Task: estimate the a learned potential, harmonic, on a structure that the potential relaxed and DFT didn't result for KLiI2O6 [R3] (element: K).
Answer: frequency of the softest zone-centre optic mode with a machine-learning interatomic potential (negative when imaginary) 59 1/cm, highest zone-centre mode wavenumber from an ML force field neglecting LO/TO splitting 817 1/cm, MLIP-predicted frequency of the softest cell-doubling mode (negative for an unstable mode) 33 1/cm, MLIP minimum phonon frequency ω$_{min}$ (negative if imaginary, otherwise 0) 0 1/cm, upper limit of the phonon spectrum predicted by an ML potential 857 1/cm and average phonon frequency from a machine-learning interatomic potential 312 1/cm

Q: What does r2SCAN give for TiTe [P6$_{3}$/mmc]?
A: The ΔH$_{f}$ is -0.76 eV/atom.

Task: estimate the r²SCAN+rVV10 result for Tl$_{5}$AgP$_{2}$O$_{8}$ [P1].
Answer: crystal density 7.61 g/cm^3, formation energy ΔE$_{cp}$ relative to the most competing phases 37 meV per atom and atomization energy per atom 4.39 eV/atom

Task: estimate the r2SCAN result for Mg3Ti2B10 [Cmmm].
Answer: net magnetization 0.00 Bohr magnetons per atom

Task: estimate the r2SCAN result for Mo$_{3}$ZnMgO$_{8}$ [P6$_{3}$mc].
Answer: ΔH$_{f}$ -2.23 eV/atom

Task: estimate the PBEsol result for IrMg$_{2}$H$_{3}$ [I$\bar{4}$2m].
Answer: net magnetization 0.00 Bohr magnetons per atom

Q: What does r²SCAN, Reuss's bound at 300 K give for Rh$_{3}$La$_{2}$Si$_{5}$ [Ibam]?
A: The r2SCAN-calculated K$_{Reuss}$ at 300 K is 136.2 GPa.

Task: estimate the r²SCAN+rVV10 result for Zn$_{3}$BaLiAs$_{3}$ [R3m].
Answer: net magnetization 0.00 Bohr magnetons per atom

Task: estimate the r2SCAN result for SrPd2Si2 [P4/nmm].
Answer: width of the spectral range with hyperbolic behavior 0.00 eV, chroma C* 12, CIE L* 85, CIELAB a* 0.00, b* (yellowness/blueness) 12 and minimum plasma energy over polarizations 3.54 eV

Task: estimate the r2SCAN result for LaCu2Sb2 [P4/nmm].
Answer: average volume per atom 21.9 Å³/atom

Task: estimate the r²SCAN, from the optical spectrum result for ZrMgS$_{2}$ [P4/mmm].
Answer: Drude plasma frequency 5.05 eV

Q: What does r²SCAN+rVV10 give for Cd$_{2}$SbI [P4$_{1}$2$_{1}$2]?
A: The ΔH$_{f}$ is -0.24 eV/atom.

Q: What does isotropic Eliashberg theory in PBEsol give for ReMo$_{3}$ [R$\bar{3}$m]?
A: The superconducting transition temperature from isotropic Eliashberg theory is 12.5 K.
In the lab, ReMo3 (phase not stated) shows a superconducting temperature of 9.8 K.

Task: estimate the r2SCAN result for SnCaS$_{2}$ [R$\bar{3}$m].
Answer: ΔH$_{f}$ -1.38 eV/atom

Q: What does r²SCAN+rVV10 give for B$_{2}$F$_{9}$P [P3m1]?
A: The net magnetization is 0.00 Bohr magnetons per atom.

Q: What does r²SCAN+rVV10 give for Sn$_{2}$AgLiTe$_{3}$ [R3m]?
A: The lowest optical phonon frequency at Γ is 35 1/cm and the top of the phonon spectrum at Γ with the LO–TO correction applied is 310 1/cm.

Task: estimate the r²SCAN, of the electrons alone, at long wavelengths result for Li$_{4}$BN$_{2}$Cl [P4/mmm].
Answer: n 1.684 and Δn 0.146

Task: estimate the HSE06 result for InSiTe3 [R-3].
Answer: theoretical E$_{g}$ (direct) 1.36 eV

Q: What does r²SCAN+rVV10 give for PdP$_{4}$S$_{5}$ [Cm]?
A: The ε$_{s}$ is 8.4.

Q: What does DD-RSH-CAM give for SmTlSe$_{2}$ [R$\bar{3}$m] (remark: 4f levels left out)?
A: The theoretical VBM–CBM gap is 1.80 eV.

Task: estimate the r2SCAN result for LaSbS$_{3}$ [Pna2$_{1}$].
Answer: average volume per atom 25.6 Å³/atom

Q: What does r2SCAN give for Hg$_{4}$Mg$_{6}$Sr$_{5}$P$_{10}$ [C2/m]?
A: The crystal density is 4.81 g/cm^3, the formation energy ΔE$_{cp}$ relative to the most competing phases is 24 meV per atom and the atomization energy per atom is 3.10 eV/atom.

Task: estimate the the Bethe-Salpeter equation (on r²SCAN's bands) result for NbLiO$_{2}$F$_{2}$ [I$\bar{4}$m2] (gap: G0W0).
Answer: E$_{b}$^BSE (lowest singlet exciton) 0.739 eV, energy separation from S$_{1}$ to the first bright excitonic state 0.000 meV, total oscillator strength of the lowest bright exciton 5.09 per nm³, oscillator strength of the first bright exciton along its strongest polarization direction 7.6 per nm³ and singlet–triplet energy gap ΔE$_{ST}$ 87.2 meV

Task: estimate the r2SCAN result for K2Na3Au5H15 [I4/mmm].
Answer: theoretical Kane energy E$_{P}$ of the lowest direct interband transition 3.43 eV